Computed values

We ran r2SCAN on Al3 C4 Ta2 in P6_3/mmc, no. 194 (+2% [1-100] uniaxial strain) and found that its density of states within about 0.4 eV of the Fermi level is 0.132 states/eV per atom, its energy relative to the unstrained cell is 5.186 meV/atom and its uniaxial stress, positive in tension is 7.205 GPa.
When Mo6PbS8 in R-3 is calculated with RPBE (remark: doubtful), the density of states within about 0.4 eV of the Fermi level is 0.476 states/eV per atom.
We ran r2SCAN on Ge2 Si2 W1 Zr1 in Amm2, no. 38 (cell parameters taken from WMoGe2Si2) and found that its density of states within about 0.4 eV of the Fermi level is 0.288 states/eV per atom.
We ran PBEsol on ordered Cd1.5Mg0.5CoO3 in P31m, no. 157 (remark: not the ground state) and found that its density of states within about 0.4 eV of the Fermi level is 0.447 states/eV per atom, its spin polarisation near the Fermi level is -90.67 % and its largest spin moment on one atom is 2.320 μB.
When B3 C1 Os2 in Pmn2_1, no. 31 (under an applied pressure of 8 GPa) is calculated with LDA, the density of states within about 0.4 eV of the Fermi level is 0.365 states/eV per atom.
When Ta4W4SiCN4 in C222 is calculated with r2SCAN, the density of states within about 0.4 eV of the Fermi level is 0.401 states/eV per atom.
When B1 Ba1 Cu1 La1 O5 in P4bm, no. 100 is calculated with optB88-vdW, the density of states within about 0.4 eV of the Fermi level is 0.105 states/eV per atom.
When RbZrFeAs2 in I-4m2 (spins ferromagnetic) is calculated with PBE, the density of states within about 0.4 eV of the Fermi level is 0.497 states/eV per atom, the spin polarisation near the Fermi level is -88.88 % and the largest spin moment on one atom is 2.958 μB.
We ran PBE on Co8 Mo1 Nb1 Ta2 in P3m1, no. 156 ((0001) biaxial strain, ε = +1.6%) and found that its density of states within about 0.4 eV of the Fermi level is 1.496 states/eV per atom, its spin polarisation near the Fermi level is -11.87 %, its largest spin moment on one atom is 1.197 μB, its energy relative to the unstrained cell is 6.623 meV/atom and its mean in-plane stress, positive in tension is 5.944 GPa.
When Au2 Li1 Pt1 in P2/m, no. 10 is calculated with PBEsol, the density of states within about 0.4 eV of the Fermi level is 0.373 states/eV per atom.
When beta-copper(II) selenide (+1.5% [001] uniaxial strain) is calculated with MS2, the density of states within about 0.4 eV of the Fermi level is 0.350 states/eV per atom.
We ran r2SCAN+rVV10 on ordered WTaS1.5Se2.5 in P3m1, no. 156 and found that its density of states within about 0.4 eV of the Fermi level is 0.333 states/eV per atom.
When ordered Al1.5Ga1.5N2As in Amm2, no. 38 is calculated with optB88-vdW, the density of states within about 0.4 eV of the Fermi level is 0.215 states/eV per atom.
When Ge2 La1 Mn2 in I4/mmm, no. 139 (spin polarization neglected) is calculated with PBEsol, the density of states within about 0.4 eV of the Fermi level is 1.421 states/eV per atom and the energy relative to the ferromagnetic start is 300.7 meV per Mn atom.
When Al1 C1 Hf1 Ta1 in P-6m2, no. 187 is calculated with TPSS, the density of states within about 0.4 eV of the Fermi level is 0.298 states/eV per atom.
When In2AlPSb2 in C2/m (at 2 GPa) is calculated with PBE, the density of states within about 0.4 eV of the Fermi level is 0.304 states/eV per atom.
We ran rSCAN on HfV4S5Se5 in P3m1 (at 4 GPa) and found that its density of states within about 0.4 eV of the Fermi level is 0.465 states/eV per atom, its spin polarisation near the Fermi level is 56.26 % and its largest spin moment on one atom is 1.222 μB.
We ran LDA (VWN) on ordered W0.25Mo0.75Te2 in Pm, no. 6 ((001) biaxial strain, ε = +2%) and found that its density of states within about 0.4 eV of the Fermi level is 0.371 states/eV per atom.
We ran PBE+D3(BJ) on S2 Se2 Ta1 W1 in P3m1, no. 156 (under biaxial strain of +1.5% in the (0001) plane, other dimensions fixed) and found that its density of states within about 0.4 eV of the Fermi level is 0.341 states/eV per atom, its energy relative to the unstrained cell is 6.376 meV/atom and its mean in-plane stress, positive in tension is 3.579 GPa.
We ran PBE on ordered Zr0.25Ti0.75MoSi2 in C2, no. 5 (-1.5% [100] uniaxial strain) and found that its density of states within about 0.4 eV of the Fermi level is 0.604 states/eV per atom.
When Al2 C4 Ta3 Ti3 in P3m1, no. 156 ((10-10) biaxial strain, ε = +1%) is calculated with PBEsol, the density of states within about 0.4 eV of the Fermi level is 0.323 states/eV per atom, the energy relative to the unstrained cell is 3.494 meV/atom and the mean in-plane stress, positive in tension is 4.181 GPa.
We ran LDA on TaCrMo4N6 in P3m1 and found that its density of states within about 0.4 eV of the Fermi level is 0.531 states/eV per atom and its largest spin moment on one atom is 0.002 μB.
We ran PBEsol on Cd1 Mn1 S1 Se1 in R3m, no. 160 ((0001) biaxial strain, ε = -1%) and found that its density of states within about 0.4 eV of the Fermi level is 0.210 states/eV per atom, its largest spin moment on one atom is 4.102 μB, its energy relative to the unstrained cell is 1.508 meV/atom and its mean in-plane stress, positive in tension is -1.105 GPa.
We ran r2SCAN+rVV10 on ordered Ni2Ge0.25Si0.75 in Imm2, no. 44 and found that its density of states within about 0.4 eV of the Fermi level is 0.487 states/eV per atom.
When Al1 B5 P6 in P-62m, no. 189 is calculated with PBE+D4 (remark: doubtful), the density of states within about 0.4 eV of the Fermi level is 0.062 states/eV per atom.
When Hf3 Mo1 N6 Ti2 in Pm, no. 6 ((010) biaxial strain, ε = -2.4%) is calculated with r2SCAN, the density of states within about 0.4 eV of the Fermi level is 0.381 states/eV per atom and the mean in-plane stress, positive in tension is -14.18 GPa.
When palladium monosilicide (PdSi) in Pnma, no. 62 (cell parameters taken from NiSi) is calculated with r2SCAN+rVV10, the density of states within about 0.4 eV of the Fermi level is 0.201 states/eV per atom.
When MoGe2C3 in P63mc (on the lattice of MoSi2C3) is calculated with r2SCAN, the density of states within about 0.4 eV of the Fermi level is 0.220 states/eV per atom.
When Pb6O in P-31c (-1% biaxial strain in the (0001) plane) is calculated with PBE, the density of states within about 0.4 eV of the Fermi level is 0.462 states/eV per atom and the mean in-plane stress, positive in tension is -0.361 GPa.
When Co1 Rh1 in Imma, no. 74 is calculated with PBE (remark: doubtful: a missing or small moment may come from starting with too little spin, or none), the density of states within about 0.4 eV of the Fermi level is 1.745 states/eV per atom.
We ran PBEsol on Cr1 O2 Pt1 in C2/m, no. 12 (under biaxial strain of +2% in the (010) plane, other dimensions fixed) (remark: doubtful: the average over energy may be far from the value at the Fermi level itself, and can even change the other way) and found that its density of states within about 0.4 eV of the Fermi level is 0.211 states/eV per atom.
When Ca2 Ge1 In1 in Fmmm, no. 69 (cell parameters taken from Ca2CdGe) is calculated with PBE, the density of states within about 0.4 eV of the Fermi level is 0.459 states/eV per atom.